Cr(CO)6 on clean anatase TiO2(101), not dissociated, surface concentration 0.86E14 cm-2 / RPBE-D3//r²SCAN+rVV10 (remark: not checked against measurements) / adsorption energy (negative if bound): -0.54 eV
SiH2Cl2 adsorbed on the hydroxylated (0001) surface of α-Al2O3, with 15.3 bridging OH groups per nm², not dissociated, surface concentration 0.73E14 cm-2 / ωB97M-V//r²SCAN+rVV10 (remark: not checked against measurements; a bond of the surface opens) / adsorption energy (negative if bound): -0.55 eV
H2O adsorbed on bare RuAl(110), coverage 1.00 per nm², intact / r²SCAN+rVV10 (remark: this method missed its lab check) / adsorption energy (negative if bound): -0.66 eV
TiBr4 adsorbed on bare Ir(111), coverage 0.98 per nm², intact / r²SCAN+rVV10 (remark: this method missed its lab check) / adsorption energy (negative if bound): -2.87 eV
clean beta-phase Ga2O3(010) substrate after AlCl3 adsorption, not dissociated, surface concentration 0.73E14 cm-2 / RPBE-D3//r²SCAN+rVV10 (remark: not checked against measurements; counts from the monomer, though the vapour can be largely dimers; the surface is metastable, as it has a lower form; at best metastable, as a reacted form is lower in r2SCAN+rVV10) / adsorption energy (negative if bound): -2.76 eV
CH3CCH/Rh(111) adsorption system / optB88-vdW//rev-vdW-DF2 (remark: the same calculation in rev-vdW-DF2 missed its lab check) / adsorption energy (negative if bound): -2.71 eV / formation energy (against CH4(g) and H2(g)): 2.06 eV
H2O adsorbed on the Al/Rh-terminated RhAl(110) surface / optB88-vdW//rev-vdW-DF2 (remark: the same calculation in rev-vdW-DF2 missed its lab check) / adsorption energy (negative if bound): -0.55 eV
AlCl3 at the mono-Cl-terminated Si(111) surface, one Cl per topmost Si, not dissociated, surface concentration 0.87E14 cm-2 / RPA+rSE@PBEsol//r²SCAN+rVV10 (remark: not checked against measurements; counts from the monomer, though the vapour can be largely dimers) / adsorption energy (negative if bound): -0.35 eV
HNMe2 adsorbed on dried amorphous SiO2, with strained, exposed Si and 1.4 free OH per nm², not dissociated, surface concentration 0.69E14 cm-2 / r²SCAN+rVV10 (remark: this method missed its lab check; one small patch, and a learned potential made the glass; the surface is metastable, as it has a lower form) / adsorption energy (negative if bound): -1.99 eV
WF6 adsorbed on a bare NiAl(110) slab, not dissociated, surface concentration 1.08E14 cm-2 / rev-vdW-DF2 (remark: the same calculation in r2SCAN+rVV10 missed its lab check; partly dissociated, with a bond stretched by over 18%; at best metastable, as a reacted form is lower in r2SCAN+rVV10) / adsorption energy (negative if bound): -1.39 eV
O3 adsorption complex on OH-covered amorphous InGaZnO4, with 6.9 OH groups/nm², not dissociated, surface concentration 0.86E14 cm-2 / rev-vdW-DF2//r²SCAN+rVV10 (remark: not checked against measurements; one small patch, and a learned potential made the glass; the surface is metastable, as it has a lower form; a bond of the surface opens) / adsorption energy (negative if bound): -0.58 eV
AlCl3 adsorbed on amine-functionalized monoclinic HfO2(001) with bridging NH2 and bridging OH at 3.8 and 3.8 per nm², respectively, not dissociated, surface concentration 0.95E14 cm-2 / RPBE-D3//r²SCAN+rVV10 (remark: not checked against measurements; counts from the monomer, though the vapour can be largely dimers; the surface is metastable, as it has a lower form) / adsorption energy (negative if bound): -2.18 eV